DFT results

Q: What does PBEsol give for P2SSc3 (P6_3/mmc, hexagonal)?
A: The 300 K nanowire resistivity for a square cross section 8 nm on a side is 25.3 μΩ cm.